Q: What does ωB97M-V/SMD//B3LYP-D4 with 12 explicit outer waters plus a DLPNO-CCSD(T) correction found without them give for the aqueous equilibrium [ZrCl(OH)(H2O)6]²⁺ + Cl⁻ + H⁺ ⇌ [ZrCl2(H2O)6]²⁺ + H2O (remark: not checked against measurements, and ωB97M-V/SMD's mean absolute error on binding constants is 1.8 log units)?
A: The log10(Keq) at T = 25 °C is -1.5.

Task: estimate the ωB97M-V/SMD//B3LYP-D4 with 12 explicit outer waters result for the aqueous equilibrium [TiF2(OH)2(H2O)2] + HF ⇌ [TiF3(OH)(H2O)2] + H2O (remark: not checked against measurements, and ωB97M-V/SMD's mean absolute error on binding constants is 1.8 log units).
Answer: log10(Keq) at T = 25 °C 3.5 and standard Gibbs free energy of reaction at 25 °C -19.7 kJ/mol

Q: What does ωB97M-V/C-PCM//B3LYP-D4 with no outer waters give for the binding of C2H2O4 to [SiO2(OH)2]²⁻ in water to give [Si(C2O4)(OH)4]²⁻ (ligand, in any protonation state: oxalate) (remark: not checked against measurements, and ωB97M-V/SMD's mean absolute error on binding constants is 8.1 log units)?
A: The log10(Keq) at T = 25 °C is 27.7.

Q: What does ωB97M-V/SMD//B3LYP-D4 with no outer waters give for the aqueous equilibrium [B(OH)3] + C2H2O4 ⇌ [B(C2O4)(OH)(H2O)] + H2O (ligand, in any protonation state: oxalate) (remark: not checked against measurements, and ωB97M-V/SMD's mean absolute error on binding constants is 8.1 log units)?
A: The log10(Keq) at T = 25 °C is -4.7 and the standard Gibbs free energy of reaction at 25 °C is 26.7 kJ/mol.